Calculated properties

[r2SCAN] ScGe3 (Cmcm): volume per atom = 18.5 Å³/atom
[r2SCAN] FeSi5P12O42 (P-1, No. 2): heat of formation = -2.41 eV atom⁻¹